According to r2SCAN, tetragonal Ga2LaZn2 (I4/mmm) has a magnetization M of 0.00 μ_B/atom.
At the r2SCAN level, β-AlF6Na3 (Immm) shows a magnetization M of 0.00 μ_B/atom.
According to PBE, monoclinic AlCa2NbO6 (P21/c) has a volume of 11.3 Å³/atom.
According to HSE06, monoclinic AuCuS4 (P21/m) has a calculated minimum direct band gap of 1.18 eV.
According to r2SCAN, LaAcPt2Ge6 (P4mm) has a formation energy of -0.79 eV/atom.
According to r2SCAN+U, LiNiMnO4 (Imma) has a theoretical density of 4.57 g/cm3.
According to optB88-vdW, tetragonal BeIn2Te4 (I-4) has a theoretical density of 5.49 g/cm3.
According to HSE06, orthorhombic I2PtRa2 (Pnma) has a calculated band gap of 2.39 eV.
At the PBEsol+U+V (U and V by linear response) level, tetragonal Cl4CrSr (I4/mcm) (element: Cr) shows a largest atomic magnetic moment from PBEsol+U+V of 3.47 μB.
According to r2SCAN+U, Sr2Fe2O5 (Ima2) has a magnetization M of 0.00 μ_B/atom.
According to r2SCAN+rVV10, MnO2 (I4/m) has a formation energy of -2.04 eV/atom. In experiments on MnO2 (phase not stated), the formation enthalpy is -520 kJ/mol (298 K).
According to r2SCAN+U, Li2CrO3 (Fdd2) has a volume of 8.4 Å³/atom.